Calculated properties

Q: What does r2SCAN+rVV10 give for the band of the bend of GeH bonded to B and two Ge (mixed with the rock of BH2 bonded to two Ge; the higher in wavenumber of 2 such; one mode per cell) at the reacting site after the step BH3(g) → BH2* + H* (at the two atoms of one dimer (bare Ge and bare Ge)) on bare Ge(001)-2×1 (A_cell = 2.6 nm²) (remark: other bonds also changed, which the equation doesn't show; the product may have lower forms)?
A: The harmonic wavenumber is 552 cm-1 and the harmonic wavenumber with D in place of H is 396 cm-1.

Q: What does LDA give for ZB Al0.67Sc0.33N:Hf,C (8.33% of cations replaced by Hf, 8.33% of anions by C) (zero external stress, random alloy modelled by one Al28Sc16Hf4C4N44 SQS) (remark: not checked against measurements)?
A: The lattice constant a is 4.554 Å.

Task: estimate the r2SCAN with semicore states result for an O atom (bonded to 2 Ga and 1 Zn at 1.83 to 2.03 Å) (the lower in coupling of 2 such) in amorphous Ga-Zn mixed oxide with a molar Ga-to-Zn ratio of 1:2 (undefected host, quenched structure no. 6) (remark: such values missed their lab check; a learned potential made the glass).
Answer: quadrupole coupling C_Q of ¹⁷O 5.74 MHz

Task: estimate the r2SCAN-D4/SMD//B3LYP-D4 result for the aqueous cleavage of the Y-O bond of YF2(H2O)-OY(OH)2(H2O) (a cluster model of Y2O3) by H2O2 (keeping its O-O bond) (3 further explicit waters, etchant at 1 mol/L, a path on which the metal first binds the new group) (remark: this method missed its lab check; includes the metal's uptake of water; the metal may hold too few waters; forms with a further bridge, which can be much lower, were left out).
Answer: Gibbs energy of the reactant complex relative to the separated reactants (25 °C) -89.3 kJ/mol, Gibbs energy of the first transition state relative to the separated reactants (Y-O forms, 25 °C) -74.9 kJ/mol, Gibbs energy of the first intermediate relative to the separated reactants (with the bond whole and a new group other than water on the metal, 25 °C) -87.1 kJ/mol, Gibbs energy of the second intermediate relative to the separated reactants (with the bond whole and a new group other than water on the metal, 25 °C) -99.3 kJ/mol, Gibbs energy of the third intermediate relative to the separated reactants (with the bond whole and a new group other than water on the metal, 25 °C) -106.6 kJ/mol and Gibbs energy of the fourth transition state relative to the separated reactants (Y-O breaks, 25 °C) -70.3 kJ/mol

Task: estimate the r2SCAN+rVV10//rev-vdW-DF2 result for the reaction HfH(NH2)CpCl* → Hf(NH2)CpCl* + H* on Hf/N-terminated HfN(100) (remark: the same calculation in rev-vdW-DF2 missed its lab check).
Answer: activation barrier from the adsorbed reactant 1.01 eV

Q: What does DD-RSH-CAM give for a cobalt interstitial (Co_i) in ordered Hf0.5Zr0.5O2 (space group Cmmm, No. 65) (remark: a lower state may be missing; less sure for a partly filled d or f shell; this method missed its lab check)?
A: The transition level above valence band (+3/+2) is 2.02 eV, the transition level below conduction band (+3/+2) is 4.50 eV, the transition level above valence band (+2/+1) is 5.03 eV, the transition level below conduction band (+2/+1) is 1.49 eV, the transition level above valence band (+1/-1) is 6.09 eV and the transition level below conduction band (+1/-1) is 0.43 eV.

Q: What does rev-vdW-DF2//r2SCAN+rVV10 give for the removal of one surface atom as SrF2(g) on SrO-terminated, hydroxylated and reconstructed tetragonal SrTiO3(001) surface with two-Sr-bridging OH and lattice OH, after uptake of 3.3 HF per nm² (A = 1.21 nm² per surface cell) (remark: not checked against measurements; an upper bound)?
A: The removal energy (at the easiest site found, with any ligands taken from the surface) is 4.17 eV.

Task: estimate the r²SCAN result for Mg/Ti co-substituted AlN in the layered hexagonal phase, kept flat, with cation-site fractions of 16.7% and 16.7%, respectively (lattice-matched in plane to wurtzite (0001), biaxially strained by +3%, one SQS supercell (Al32Mg8Ti8N48)) (remark: not checked against measurements).
Answer: lattice constant a 3.285 Å and lattice constant c 4.289 Å

Q: What does PW6B95-D3(BJ)//ωB97X-D3(BJ) give for the gas-phase protolysis MoBr4 + N2H4 → Mo(NH2NH)Br3 + HBr (remark: the same calculation in ωB97M-V missed its lab check on transition metals' reaction enthalpies)?
A: The reaction enthalpy at 298 K is 0.7 kJ/mol.

Q: What does HSE give for platinum on the zinc site (Pt_Zn) in zinc blende ZnS (space group F-43m, No. 216)?
A: The emission width at 300 K (hole capture at charge -1) is 0.46 eV.

Q: What does HSE06 ΔSCF give for a Si atom (bonded to 1 O at 1.68 Å and 3 Si at 2.34 to 2.35 Å; 2.0 Å from the defect's centre; 0.7 Å into the Si from the interface) at a regular Si-Si bond with added H (charge +1; 0.1 Å into the Si from the interface) in a stack of SiO2 on Si(001) (remark: atoms' shifts narrowly missed their lab check; one small model of the interface; the passivant doesn't stay bonded at the defect; the named bond stays whole, and another breaks; the frozen core made Si's shifts 12% too large in test molecules)?
A: The core-level Si 2p binding-energy shift (relative to the mean line inside the Si without the defect) is 1.46 eV.

Q: What does r2SCAN on HSE06 geometries give for C on O's site in β-Ga2O3 (space group C2/m) (charge -1, spin 1/2, on the O site with 3 Ga at a mean 1.87 Å, about Cs symmetry, nucleus: Ga with 1 C at 1.87 Å and 3 O at 1.87 to 1.91 Å, 1.87 Å from the atom with the most spin, mean of 2 alike) (remark: the isotropic part lacks core polarization; in a test radical the isotropic part was over 25% off the all-electron value)?
A: The isotropic ⁶⁹Ga hyperfine coupling a is -198 MHz and the axial ⁶⁹Ga hyperfine coupling b (A∥ = a + 2b) is 7.51 MHz.

Q: What does rev-vdW-DF2 give for the reaction SiH2Cl2* → SiH2Cl* + Cl* on Si-terminated NiSi2(111) precovered with 8.7 Cl per nm² (lateral cell area: 1.15 nm²) (remark: this method missed its lab check on clean surfaces' barriers; the barrier may be too high, as the path starts above the reactants' lowest state; the surface itself rearranges; the layer rearranges into a higher form than its reference, and a lower one may exist; it binds differently on the clean surface)?
A: The energy of the transition state less that on the clean surface, both relative to the gas is 2.59 eV.

Task: estimate the rev-vdW-DF2 result for a supported 5-atom Rh cluster on hydroxylated m-HfO2(-111) bearing 2.3 terminal and 2.3 bridging OH groups per square nanometre (before reaction with the surface) (remark: the same calculation in r2SCAN+rVV10 missed its lab check).
Answer: energy of the heaped or upright form less the flat-lying form -0.92 eV

Q: What does LAK ΔSCF on r2SCAN geometries give for a Ga atom (with a share of the trapped electrons; neighbours O at 1.90, 1.95 and 2.04 Å; nearest metal In at 2.66 Å; 2.61 Å from the defect) at interstitial H (charge -1; as a hydroxyl; nearest metals Ga at 2.4 Å, Ga at 2.6 Å, Ga at 2.7 Å, Ga at 2.7 Å and Ga at 2.8 Å) in amorphous In-Ga mixed oxide with a molar In-to-Ga ratio of 1:5 (remark: not checked against measurements; a learned potential made the glass; metals trap two of the electrons, and in HSE06 such forms are almost never as stable as charge +1; without the cell's charged background, about 0.2 eV higher per unit of positive charge)?
A: The core-level Ga 2p binding-energy shift (relative to its element's mean in the defect-free film) is -0.12 eV.

Q: What does r2SCAN-D4/SMD//B3LYP-D4 give for the aqueous cleavage of the Si-Cl bond of Si(SiH3)3-Cl (a cluster model of silicon after a halogen's etch) by HF2⁻ (6 further explicit waters, etchant at 1 mol/L, associative path) (remark: this method missed its lab check; no saddle was found, so a constrained structure stands in for it)?
A: The Gibbs energy of the first transition state relative to the separated reactants (Si-F forms and H transfer, 25 °C) is 38.2 kJ/mol and the Gibbs energy of the second transition state relative to the separated reactants (Si-Cl breaks, 25 °C) is 1.2 kJ/mol.